Q: What does r²SCAN+rVV10 give for ordered W<sub>0.5</sub>Mo<sub>0.5</sub>S<sub>2</sub> [P-6m2, no. 187] (temperature: 300)?
A: The lattice thermal conductivity along the c axis at room temperature (BTE, r2SCAN) is 1.75 W m-1 K-1.

Task: estimate the r2SCAN result for the LiSc<sub>2</sub>O<sub>3</sub>(130) surface [Immm, no. 71].
Answer: specific surface energy 1.09 J m⁻²